Simulation summary

Task: estimate the r²SCAN+rVV10 result for Cs4Pa3NpS12 (Im-3m).
Answer: density-of-states mass of conduction electrons 4.0 m_0, N$_c$ at 300 K 2e+20 cm^-3, separation between the lowest conduction band and the next one of the same spin 0.00 eV, hole effective mass m$_h$* 1.1 m_0, hole density-of-states effective mass 2.8 m_0 and valence-band effective DOS at 300 K 1.2e+20 cm^-3

Task: estimate the r²SCAN result for tetragonal AuPtMg$_4$ (#123).
Answer: reflectance at 450 nm 78 %, reflectance at 550 nm 73 %, reflectance at 633 nm 77 % and reflectance at 650 nm 77 %

Task: estimate the r²SCAN result for monoclinic Zr$_4$CaO$_9$ (#12).
Answer: formation energy -3.59 eV per atom

Task: estimate the r²SCAN result for elpasolite Rb2KScF6 (Fm-3m).
Answer: Rb 4p orbital occupancy per atom 6.0, rubidium 4p band centre (filled states only, valence band top at zero) -7.17 eV, K 3p orbital occupancy per atom 6.0, potassium 3p band centre (filled states only, valence band top at zero) -8.73 eV, Sc 3d orbital occupancy per atom 1.1 and scandium 3d band centre (filled states only, valence band top at zero) -1.45 eV

Task: estimate the r²SCAN+rVV10 result for orthorhombic TlSi$_3$As$_3$ (#55).
Answer: computed direct gap E$_g$^dir 0.87 eV and computed E$_g$^SOC 0.24 eV

Task: estimate the r²SCAN result for monoclinic TiPaRbO$_5$ (#15).
Answer: V/N 17.4 Å³ per atom

Task: estimate the r²SCAN result for tetragonal SnAl$_2$Ni$_9$ (#123).
Answer: imaginary part of the dielectric constant due to interband transitions at 0.5 eV 36, imaginary part of the dielectric constant due to interband transitions at 0.75 eV 60, imaginary part of the dielectric constant due to interband transitions at 1 eV 68, imaginary part of the dielectric constant due to interband transitions at 1.25 eV 60, imaginary part of the dielectric constant due to interband transitions at 1.5 eV 42 and imaginary part of the dielectric constant due to interband transitions at 2 eV 23

Q: What does r²SCAN+rVV10 give for triclinic Se$_2$S (#1)?
A: The effective mass of holes at an angle of 26° to [110] is 0.55 m_0, the hole effective mass at 28° from the normal to the ac plane is 0.89 m_0 and the m* of holes at 16° from the c-axis is 3.0 m_0.